Calculations on gaseous HfCl4(PMe3) (name: tetrachloro(trimethylphosphine)hafnium) with ωB97M-V//ωB97X-D3(BJ) (remark: not checked against measurements) yield a vertical ionisation energy (VIE) of 9.51 eV, an adiabatic ionization potential of 8.47 eV, an E(neutral) − E(anion) with both at the neutral equilibrium geometry of 0.46 eV, an adiabatic electron affinity of 0.88 eV and a vertical detachment energy (VDE) of the anion of 1.55 eV.

With ωB97M-V//ωB97X-D3(BJ), we obtain for gaseous SiBr3 (name: tribromosilyl radical) (remark: not checked against measurements) a vertical ionisation energy (VIE) of 8.63 eV, an E(neutral) − E(anion) with both at the neutral equilibrium geometry of 2.23 eV, an adiabatic electron affinity of 3.21 eV and a vertical detachment energy (VDE) of the anion of 3.89 eV.

Calculations on gaseous SiCp (name: (cyclopentadienyl)silicon) with CCSD(T)//ωB97X-D3(BJ) (remark: not checked against measurements) yield a vertical ionisation energy (VIE) of 5.91 eV and an adiabatic ionization potential of 4.95 eV.

With PBE0-D3(BJ)//ωB97X-D3(BJ), we obtain for gaseous SiBr2I2 (name: dibromodiiodosilane) a vertical ionisation energy (VIE) of 9.32 eV.

Calculations on gaseous SrCl2 (name: strontium dichloride) with CCSD(T)//ωB97X-D3(BJ) (remark: not checked against measurements) yield a vertical ionisation energy (VIE) of 10.50 eV, an adiabatic ionization potential of 9.38 eV, an E(neutral) − E(anion) with both at the neutral equilibrium geometry of 0.97 eV, an adiabatic electron affinity of 1.12 eV and a vertical detachment energy (VDE) of the anion of 1.26 eV.

With B2GP-PLYP-D3(BJ)//ωB97X-D3(BJ), we obtain for gaseous In(NMe3) (name: (trimethylamine)indium) (remark: not checked against measurements) a vertical ionisation energy (VIE) of 4.69 eV and an adiabatic ionization potential of 4.65 eV.

With r2SCAN-D4//ωB97X-D3(BJ), we obtain for gaseous SiCl2(OSiMe3) (name: dichloro(trimethylsiloxo)silicon) (remark: not checked against measurements) a vertical ionisation energy (VIE) of 8.62 eV, an adiabatic ionization potential of 7.06 eV, an E(neutral) − E(anion) with both at the neutral equilibrium geometry of 1.21 eV, an adiabatic electron affinity of 2.31 eV and a vertical detachment energy (VDE) of the anion of 3.28 eV.

With r2SCAN-D4//ωB97X-D3(BJ), we obtain for gaseous SnOF (name: fluorooxotin) (remark: not checked against measurements) a vertical ionisation energy (VIE) of 10.44 eV, an E(neutral) − E(anion) with both at the neutral equilibrium geometry of 2.69 eV, an adiabatic electron affinity of 2.97 eV and a vertical detachment energy (VDE) of the anion of 3.16 eV.

With r2SCAN-D4//ωB97X-D3(BJ), we obtain for gaseous SbHMe (name: hydrido(methyl)antimony) (remark: not checked against measurements) a vertical ionisation energy (VIE) of 8.20 eV, an adiabatic ionization potential of 8.17 eV, an E(neutral) − E(anion) with both at the neutral equilibrium geometry of 0.93 eV, an adiabatic electron affinity of 1.00 eV and a vertical detachment energy (VDE) of the anion of 0.98 eV.

With B2GP-PLYP-D3(BJ)//ωB97X-D3(BJ), we obtain for gaseous Mo(O)Me (name: methyloxomolybdenum) (remark: not checked against measurements) a vertical ionisation energy (VIE) of 7.63 eV and an adiabatic ionization potential of 7.43 eV.

Calculations on gaseous SiMe2(CF3) (name: dimethyl(trifluoromethyl)silicon) with CCSD(T)//ωB97X-D3(BJ) (remark: not checked against measurements) yield a vertical ionisation energy (VIE) of 8.39 eV, an adiabatic ionization potential of 7.31 eV, an E(neutral) − E(anion) with both at the neutral equilibrium geometry of 1.07 eV and a vertical detachment energy (VDE) of the anion of 2.39 eV.

With r2SCAN-D4//ωB97X-D3(BJ), we obtain for gaseous SiH2Et (name: ethyldihydridosilicon) (remark: not checked against measurements) a vertical ionisation energy (VIE) of 8.17 eV, an adiabatic ionization potential of 7.17 eV, an E(neutral) − E(anion) with both at the neutral equilibrium geometry of 0.54 eV and a vertical detachment energy (VDE) of the anion of 1.52 eV.

Calculations on gaseous Ta(NtBu)H3 (name: (tert-butylimido)trihydridotantalum) with B2GP-PLYP-D3(BJ)//ωB97X-D3(BJ) (remark: not checked against measurements) yield a vertical ionisation energy (VIE) of 9.82 eV, an adiabatic ionisation potential (AIP) for forming the rearranged cation of 8.26 eV, an E(neutral) − E(anion) with both at the neutral equilibrium geometry of 0.33 eV, an adiabatic electron affinity of 0.60 eV and a vertical detachment energy (VDE) of the anion of 0.93 eV.

With B2GP-PLYP-D3(BJ)//ωB97X-D3(BJ), we obtain for gaseous MeCN (name: acetonitrile) a vertical ionisation energy (VIE) of 12.50 eV and an adiabatic ionization potential of 12.06 eV.

With B2GP-PLYP-D3(BJ)//ωB97X-D3(BJ), we obtain for gaseous Rh(CNMe) (name: (methyl isocyanide)rhodium) (remark: not checked against measurements) a vertical ionisation energy (VIE) of 6.74 eV, an adiabatic ionization potential of 6.68 eV, an E(neutral) − E(anion) with both at the neutral equilibrium geometry of 0.43 eV and an adiabatic electron affinity of 1.18 eV.

Calculations on gaseous MeNHNH2 (name: methylhydrazine) with ωB97M-V//ωB97X-D3(BJ) yield a vertical ionisation energy (VIE) of 9.38 eV and an adiabatic ionization potential of 7.48 eV.

Calculations on gaseous TiF3(NH2) (name: amidotrifluorotitanium) with ωB97M-V//ωB97X-D3(BJ) (remark: not checked against measurements) yield a vertical ionisation energy (VIE) of 10.90 eV, an adiabatic ionization potential of 10.13 eV, an E(neutral) − E(anion) with both at the neutral equilibrium geometry of 0.43 eV, an adiabatic electron affinity of 1.29 eV and a vertical detachment energy (VDE) of the anion of 2.06 eV.

Calculations on gaseous GeCl2(OiPr) (name: dichloro(isopropoxo)germanium) with B2GP-PLYP-D3(BJ)//ωB97X-D3(BJ) (remark: not checked against measurements) yield a vertical ionisation energy (VIE) of 8.85 eV, an E(neutral) − E(anion) with both at the neutral equilibrium geometry of 2.37 eV, an adiabatic electron affinity of 3.49 eV and a vertical detachment energy (VDE) of the anion of 4.32 eV.

With r2SCAN-D4//ωB97X-D3(BJ), we obtain for gaseous IrI2 (name: iridium diiodide) (remark: not checked against measurements) a vertical ionisation energy (VIE) of 8.79 eV and an adiabatic electron affinity of 3.05 eV.

Calculations on gaseous AlF3(OMe2) (name: (dimethyl ether)trifluoroaluminium) with B2GP-PLYP-D3(BJ)//ωB97X-D3(BJ) (remark: not checked against measurements) yield a vertical ionisation energy (VIE) of 12.59 eV and an ionization energy (adiabatic, cation in loosely held pieces) of 11.05 eV.

Calculations on gaseous MgCl (name: magnesium monochloride) with PBE0-D3(BJ)//ωB97X-D3(BJ) (remark: not checked against measurements) yield a vertical ionisation energy (VIE) of 7.89 eV, an adiabatic ionization potential of 7.83 eV, an E(neutral) − E(anion) with both at the neutral equilibrium geometry of 1.40 eV, an adiabatic electron affinity of 1.51 eV and a vertical detachment energy (VDE) of the anion of 1.61 eV.

Calculations on gaseous Ti(NHMe)(OMe)3 (name: trimethoxo(methylamido)titanium) with B2GP-PLYP-D3(BJ)//ωB97X-D3(BJ) (remark: not checked against measurements) yield a vertical ionisation energy (VIE) of 8.38 eV, an adiabatic ionization potential of 7.37 eV, an adiabatic electron affinity of 0.12 eV and a vertical detachment energy (VDE) of the anion of 0.82 eV.

Calculations on gaseous Sb(SiH3) (name: (silyl)antimony) with ωB97M-V//ωB97X-D3(BJ) (remark: not checked against measurements) yield a vertical ionisation energy (VIE) of 8.32 eV, an adiabatic ionization potential of 8.19 eV, an E(neutral) − E(anion) with both at the neutral equilibrium geometry of 1.56 eV, an adiabatic electron affinity of 1.66 eV and a vertical detachment energy (VDE) of the anion of 1.73 eV.

With B2GP-PLYP-D3(BJ)//ωB97X-D3(BJ), we obtain for gaseous Zn(OH) (name: hydroxozinc) (remark: not checked against measurements) a vertical ionisation energy (VIE) of 8.71 eV, an adiabatic ionization potential of 8.66 eV, an E(neutral) − E(anion) with both at the neutral equilibrium geometry of 1.40 eV, an adiabatic electron affinity of 1.51 eV and a vertical detachment energy (VDE) of the anion of 1.63 eV.

Calculations on gaseous PtOF (name: fluorooxoplatinum) with CCSD(T)//ωB97X-D3(BJ) (remark: not checked against measurements; a ground state's spin is unsure) yield a vertical ionisation energy (VIE) of 11.00 eV, an E(neutral) − E(anion) with both at the neutral equilibrium geometry of 3.67 eV and an adiabatic electron affinity of 3.70 eV.

Calculations on gaseous SnEt2Cl (name: chlorodiethyltin) with PBE0-D3(BJ)//ωB97X-D3(BJ) (remark: not checked against measurements) yield a vertical ionisation energy (VIE) of 7.60 eV, an adiabatic ionization potential of 6.73 eV, an E(neutral) − E(anion) with both at the neutral equilibrium geometry of 1.53 eV, an adiabatic electron affinity of 2.18 eV and a vertical detachment energy (VDE) of the anion of 2.56 eV.

With ωB97M-V//ωB97X-D3(BJ), we obtain for gaseous Fe(OH)(Me-amd) (name: (N,N'-dimethylacetamidinato)(hydroxo)iron) (remark: not checked against measurements) a vertical ionisation energy (VIE) of 7.39 eV, an adiabatic ionization potential of 7.24 eV, an adiabatic EA with rearrangement of the anion of 0.23 eV and a vertical photodetachment energy of the anion in its rearranged form of 1.00 eV.

Calculations on gaseous In(NMe2)2 (name: bis(dimethylamido)indium) with PBE0-D3(BJ)//ωB97X-D3(BJ) (remark: not checked against measurements) yield a vertical ionisation energy (VIE) of 6.83 eV, an E(neutral) − E(anion) with both at the neutral equilibrium geometry of 1.44 eV, an adiabatic electron affinity of 1.92 eV and a vertical detachment energy (VDE) of the anion of 2.04 eV.

Calculations on gaseous PO (name: phosphorus monoxide) with CCSD(T)//ωB97X-D3(BJ) (remark: not checked against measurements) yield a vertical ionisation energy (VIE) of 8.39 eV, an adiabatic ionization potential of 8.35 eV, an E(neutral) − E(anion) with both at the neutral equilibrium geometry of 0.94 eV, an adiabatic electron affinity of 1.06 eV and a vertical detachment energy (VDE) of the anion of 1.12 eV.

With PBE0-D3(BJ)//ωB97X-D3(BJ), we obtain for gaseous Ru(dmpd)2 (name: bis(2,4-dimethylpentadienyl)ruthenium) (remark: not checked against measurements) a vertical ionisation energy (VIE) of 6.92 eV and an adiabatic ionization potential of 6.38 eV.

With PBE0-D3(BJ)//ωB97X-D3(BJ), we obtain for gaseous Ir(iPr-amd) (name: (N,N'-diisopropylacetamidinato)iridium) (remark: not checked against measurements) a vertical ionisation energy (VIE) of 5.87 eV, an adiabatic ionization potential of 5.73 eV and an E(neutral) − E(anion) with both at the neutral equilibrium geometry of 0.33 eV.

With CCSD(T)//ωB97X-D3(BJ), we obtain for gaseous YH(OMe)2 (name: hydridodimethoxoyttrium) (remark: not checked against measurements) a vertical ionisation energy (VIE) of 8.89 eV, an adiabatic ionisation potential (AIP) for forming the rearranged cation of 7.37 eV, an E(neutral) − E(anion) with both at the neutral equilibrium geometry of 0.26 eV, an adiabatic electron affinity of 0.57 eV and a vertical detachment energy (VDE) of the anion of 0.74 eV.